First-principles data

[rev-vdW-DF2] SiH3N(CH3)2 adsorbed on Ru/Si-terminated CsCl-type RuSi(110) precovered with 14.4 Si per nm², 0.97 nm² cell (remark: this method missed its lab check on clean surfaces): adsorption energy E_ads (negative = bound) = -0.68 eV
[optB88-vdW//rev-vdW-DF2] iridium acetylacetonate Ir(acac)3 on iridium (111) precovered with boron at 23.0 atoms/nm², 1.61 nm² cell, acac: acetylacetonate (remark: the same calculation in rev-vdW-DF2 missed its lab check on clean surfaces; the layer has a lower arrangement that the search missed; the search may have missed a lower arrangement of the layer): adsorption energy E_ads (negative = bound) = -2.14 eV
[RPBE//rev-vdW-DF2] Al(N(CH3)2)3 adsorbed on Al/Ni-terminated NiAl(110) precovered with 3.0 CH2CHCH2 per nm², in-plane cell area 1.64 nm² (remark: the same calculation in rev-vdW-DF2 missed its lab check on clean surfaces; the layer rearranges into a higher form than its reference, and a lower one may exist): adsorption energy E_ads (negative = bound) = 0.13 eV, change in E_ads with respect to the pristine surface (positive = less strongly bound) = 0.88 eV
[rev-vdW-DF2] H2 adsorbed on Mo(321) precovered with 2.4 (Cp) per nm², 1.67 nm² cell (remark: this method missed its lab check on clean surfaces; the layer has a lower arrangement that the search missed): adsorption energy E_ads (negative = bound) = -0.39 eV
[r²SCAN+rVV10] HCOOH precursor or reactant on a fluorinated monoclinic ZrO2(-111) surface with 18.0 fluorine atoms per nm², non-dissociative adsorption, θ = 0.75 nm⁻² (remark: not checked against measurements; the surface is metastable, as it has a lower form; a bond of the surface opens): adsorption energy (negative if bound) = -1.23 eV
[rev-vdW-DF2] Rh(acac)(cod) adsorbed on Rh(111) precovered with 11.4 Al per nm², 1.57 nm² cell, acac: acetylacetonate, cod: 1,5-cyclooctadiene (remark: this method missed its lab check on clean surfaces; a bond is so stretched that an adsorbate may be little more than its pieces; the layer has a lower arrangement that the search missed; the search may have missed a lower arrangement of the layer): adsorption energy E_ads (negative = bound) = -4.15 eV
[r²SCAN+rVV10//rev-vdW-DF2] SiH4 adsorbed on the Si-terminated (111) face of NiSi2 after preadsorption of 5.2 CH2CHCH2 species per nm², in-plane cell area 1.15 nm² (remark: the same calculation in rev-vdW-DF2 missed its lab check on clean surfaces; the surface itself rearranges; the layer has a lower arrangement that the search missed; the search may have missed a lower arrangement of the layer): adsorption energy E_ads (negative = bound) = -0.23 eV, change in E_ads with respect to the pristine surface (positive = less strongly bound) = -0.03 eV
[HSE06-D3//r²SCAN+rVV10] acetylacetone (enol) adsorbed on fluorinated bixbyite In2O3(111), with 10.1 F per nm², non-dissociative adsorption, θ = 0.56 nm⁻² (remark: not checked against measurements; one of several forms of this termination): adsorption energy (negative if bound) = -1.31 eV
[rev-vdW-DF2//r²SCAN+rVV10] W(CO)6/GaAs(110) adsorption system with a bare substrate, non-dissociative adsorption, θ = 0.74 nm⁻² (remark: the same calculation in r2SCAN+rVV10 missed its lab check): adsorption energy (negative if bound) = -0.42 eV
[RPBE//rev-vdW-DF2] SiH3CH3 adsorbed on silicon-terminated Mo3Si(110) after deposition of 17.7 at./nm² of silicon, in-plane cell area 1.35 nm² (remark: the same calculation in rev-vdW-DF2 missed its lab check on clean surfaces; the search may have missed a lower arrangement of the layer): adsorption energy E_ads (negative = bound) = 0.21 eV
[rev-vdW-DF2//r²SCAN+rVV10] SiMe3Cl adsorbed on AlN(10-10), with one NH2 on each top Al and one H on each top N, non-dissociative adsorption, θ = 1.08 nm⁻² (remark: not checked against measurements): adsorption energy (negative if bound) = -0.37 eV
[HSE06-D3//r²SCAN+rVV10] MoO2Cl2/InAs(110) adsorption system with a bare substrate, non-dissociative adsorption, θ = 0.64 nm⁻² (remark: the same calculation in r2SCAN+rVV10 missed its lab check): adsorption energy (negative if bound) = -1.62 eV